First-principles data

PBEsol on HSE06 geometries gives the C_B–Si_B center in h-BN (at the measured lattice, charge +1, spin 1/2, about C1 symmetry, nucleus: B with 3 N at 1.41 to 1.51 Å, 2.62 Å from the atom with the most spin) an isotropic ¹¹B hyperfine coupling a of -2.15 MHz, an axial ¹¹B hyperfine coupling b (A∥ = a + 2b) of -0.58 MHz, a quadrupole coupling eQVzz/h of ¹¹B of 3.25 MHz and a net spin on the atom (in its Voronoi cell) of 0.005 electrons.